Computed values

We ran DFT-r2SCAN on ZrNF (space group P21/c) and found that its energy of formation is -2.84 eV/atom. When Er3CSe2 (space group No. 164) is calculated with DFT-r2SCAN, the energy of formation is -1.62 eV/atom. We ran r2SCAN+rVV10 on ordered Hg0.8Cd0.2Se (space group No. 119) and found that its energy of formation is -0.33 eV/atom. We ran r2SCAN+U on CrTiO4 (space group No. 141) and found that its energy of formation is -2.41 eV/atom. When YRuGa2 (space group No. 62) is calculated with DFT-r2SCAN, the energy of formation is -0.63 eV/atom. We ran r2SCAN+rVV10 on AgHgTeCl (space group No. 55) and found that its energy of formation is -0.42 eV/atom. We ran r2SCAN+rVV10 on CeHf3O8 (space group P-1) and found that its energy of formation is -3.78 eV/atom. We ran DFT-r2SCAN on Mg2B (space group No. 166) and found that its energy of formation is -0.08 eV/atom. When ZnAl10O16 (space group No. 160) is calculated with r2SCAN0, the energy of formation is -3.25 eV/atom. When Ca3AgAl3Ge2 (space group No. 189) is calculated with DFT-r2SCAN, the energy of formation is -0.55 eV/atom. We ran r2SCANh on BaY2(SeO3)4 (space group No. 2) and found that its energy of formation is -2.02 eV/atom. When ordered Mg0.25Hg0.25Cd0.5Te (space group No. 121) is calculated with r2SCAN+rVV10, the energy of formation is -0.55 eV/atom. We ran DFT-r2SCAN on ZrIrSn (space group No. 189) and found that its energy of formation is -0.81 eV/atom. When Th3Al4 (space group Immm) is calculated with DFT-r2SCAN, the energy of formation is -0.42 eV/atom. We ran optB86b-vdW on ilmenite-type LiNbO3 (space group R-3) and found that its energy of formation is -2.71 eV/atom. Experiment gives LiNbO3 (R3c) a formation enthalpy of -1338 kJ/mol, or -2.774 eV/atom. When LiBeSb (space group No. 186) is calculated with DFT-HSE06, the energy of formation is -0.34 eV/atom.